DFT results

| crystal | symmetry | system | theory | remark | result |
|---|---|---|---|---|---|
| Mg3Zr2 | R-3m | Hf substituting for Zr, 1 in 14 | r²SCAN | - | density of states within about 0.4 eV of the Fermi level 0.693 states/eV per atom |
| CaZrIr2 | P4/mmm | (110) surface, 6.8 Å film | HSE03 | - | work function 3.8 eV |
| Mg$_3$GaSn$_4$ | #47 | H$_{\mathrm{i}}^{0}$, 32-atom cell, from the pure elements | HSE06 | doubtful: it includes the strain energy of another functional's geometry | defect formation energy 0.7 eV |
| Ca3HfTi2Ir3Ga3 | Imm2 | - | r2SCAN+SOC | doubtful | hole mass (harmonic mean over directions) 0.797 m_e |
| Fe2CoGe | F-43m | - | WC | - | density of states within about 0.4 eV of the Fermi level 0.648 states/eV per atom; spin polarisation near the Fermi level -4.72 %; largest spin moment on one atom 2.720 μB |
| Mg$_2$Y$_3$(110) surface | #123 | 10.4 Å film | HSE06 | - | calculated band gap 0.0 eV |
| ordered Ta$_{0.5}$Nb$_{0.5}$Mo | #35 | - | LDA | doubtful: it includes the strain energy of another functional's geometry | energy of formation -0.1 eV/atom |
| ordered Ga$_{0.5}$Al$_{0.5}$Cl$_2$ | #14 | S$_{\mathrm{Cl}}$ (site 2 of 4), 1 in 16 | B1WC | - | calculated widest gap near the Fermi level 2.539 eV; calculated gap between filled and empty levels 1.636 eV; net spin moment of the cell 1 μB; largest spin moment on one atom 0.350 μB |
| O'3-NaNiO$_2$(100) surface | #12 | 7.5 Å film | r²SCAN | - | electron affinity 5.6 eV |
| HfTiPd$_4$Al$_2$(11$\bar{2}$0) surface | #187 | 4.2 Å film | r²SCAN | - | surface energy 1.8 J/m2 |
| Rb2BaSn2Se4 | C2/m | Sb substituting for Se (6-fold site), 1 in 12 | WC | doubtful: it includes the strain energy of another functional's geometry | substitution energy 1.9 eV |
| ordered Sn$_{0.3}$Ge$_{0.7}$ | #44 | - | r²SCAN | - | density of states within about 0.4 eV of the Fermi level 0.068 states/eV per atom |
| SnSi$_6$Ge$_7$ | #8 | Bi$_{\mathrm{Ge}}$ (site 7 of 7), 1 in 21 | r2SCAN+SOC | doubtful | substitution energy 1.8 eV |
| In$_2$Au$_2$Sn | #164 | Ga$_{\mathrm{Au}}$, 1 in 12 | HSE06 | - | density of states within about 0.4 eV of the Fermi level 0.369 states/eV per atom |
| Mg$_2$Pd$_4$In$_3$(11$\bar{2}$0) surface | #164 | 9.1 Å film | vdW-DF2 | doubtful: it includes the strain energy of another functional's geometry | surface energy 0.4 J/m2 |
| Sr$_2$PtZn(100) surface | #11 | 5.8 Å film | HISS | - | density of states within about 0.2 eV of the Fermi level 0.497 states/eV per atom |